Calculated properties

1. the third transition state in the aqueous cleavage of the Si-N bond of Si(CH3)(NH2)2-NHSiH3 (a cluster model of SiCN) by H2PO4⁻, 3 further explicit waters, etchant at 1 mol/L, associative path; at this point: Si-N breaks: ωB97M-V/SMD//B3LYP-D4 Si-N Wiberg bond order (bond to the leaving group) 0.14, intrinsic atomic orbital charge on the central Si 1.72 e, intrinsic atomic orbital charge on the leaving N -0.99 e
2. the third transition state in the aqueous cleavage of the Si-N bond of Si(OH)3-NHSi(NH2)3 (a cluster model of silicon nitride) by water (helped by H3PO4), 3 further explicit waters, etchant at 1 mol/L, associative path; at this point: H transfer: ωB97M-V/SMD//B3LYP-D4 Si-N Wiberg bond order (bond to the leaving group) 0.58, intrinsic atomic orbital charge on the central Si 1.84 e, intrinsic atomic orbital charge on the leaving N -1.10 e
3. fifth transition state in the aqueous cleavage of the Si-N bond of Si(NH2)2(OH)-NHSiH3 (a cluster model of silicon nitride) by OH⁻, 6 further explicit waters, etchant at 1 mol/L, associative path; at this point: Si-N breaks and H transfer: ωB97M-V/SMD//B3LYP-D4 Si-N Wiberg bond order (bond to the leaving group) 0.20, intrinsic atomic orbital charge on the central Si 1.77 e, intrinsic atomic orbital charge on the leaving N -0.97 e
4. the second transition state in the aqueous cleavage of the Si-N bond of Si(OH)3-NHSiH3 (a cluster model of silicon nitride) by F⁻, 6 further explicit waters, etchant at 1 mol/L, associative path; at this point: H transfer: ωB97M-V/SMD//B3LYP-D4 Si-N Wiberg bond order (bond to the leaving group) 0.50, intrinsic atomic orbital charge on the central Si 1.88 e, intrinsic atomic orbital charge on the leaving N -1.06 e
5. the second transition state in the aqueous cleavage of the Si-N bond of Si(NHSiH3)(OH)2-NHSiH3 (a cluster model of silicon nitride) by HF with H3O⁺, 3 further explicit waters, etchant at 1 mol/L, its parts already together, associative path; at this point: H transfer: ωB97M-V/SMD//B3LYP-D4 Si-N Wiberg bond order (bond to the leaving group) 0.43, intrinsic atomic orbital charge on the leaving N -0.94 e
6. intermediate, Si-N cleavage in Si(OH)3-NHSiH3 by HF (aq), SiN_x cluster model, no further explicit waters, etchant at 1 mol/L, associative path; at this point: adduct: ωB97M-V/SMD//B3LYP-D4 Si-N Wiberg bond order (bond to the leaving group) 0.40, intrinsic atomic orbital charge on the central Si 1.91 e, intrinsic atomic orbital charge on the leaving N -0.94 e, Si-F Wiberg bond order (new bond) 0.52
7. SiF3-NHCH3 + H2O + H3PO4 in water, first intermediate of Si-N bond hydrolysis (cluster model of SiCN), 3 further explicit waters, etchant at 1 mol/L, associative path; at this point: adduct: ωB97M-V/SMD//B3LYP-D4 Si-N Wiberg bond order (bond to the leaving group) 0.84, intrinsic atomic orbital charge on the central Si 1.94 e, intrinsic atomic orbital charge on the leaving N -0.87 e, Si-O Wiberg bond order (new bond) 0.56
8. the first transition state in the aqueous cleavage of the Si-N bond of SiH(OH)2-NHSiH3 (a cluster model of silicon nitride) by H3PO4 with H3O⁺, 3 further explicit waters, etchant at 1 mol/L, its parts already together, associative path; at this point: Si-O forms and H transfer: ωB97M-V/SMD//B3LYP-D4 Si-N Wiberg bond order (bond to the leaving group) 0.48, intrinsic atomic orbital charge on the central Si 1.60 e, intrinsic atomic orbital charge on the leaving N -0.94 e, Si-O Wiberg bond order (forming bond) 0.26